Zn₃Pb₂Mg₂S₇ in Cm, lattice parameters set to Mg₂Cd₂Zn₃S₇ values / HSE / calculated direct gap E_g,dir: 3.129 eV
Fe₂AsI in R3m, at a pressure of 3 GPa / LDA / net magnetization: 0.47 μB/atom
CF₅NS₂ in P-1, biaxially strained by +1% in the (100) plane / r2SCAN+D3(BJ) / energy relative to the unstrained structure: -0.298 meV atom⁻¹ / average in-plane stress (tensile positive): 0.203 GPa
OsV₂ in P-3m1 / RPA@r2SCAN / formation energy per atom: -0.31 eV/atom